[r2SCAN] interfacial S in the Ru(0001)/N-TiN(111) coincidence interface (N-terminated TiN), lowest-energy site, one solute atom per 1.01 nm², 16:13 surface unit cell match, twist angle 13.9°, TiN strain 0.3% and 0.3% (remark: an idealized interface, with no sites tried inside the TiN): nearest Ru neighbor distance of the S solute = 2.24 Å, nearest N neighbor distance of the S solute = 2.85 Å, QTAIM charge of the S solute = -0.44 e, Voronoi polyhedral volume of the S solute atom = 13.4 Å³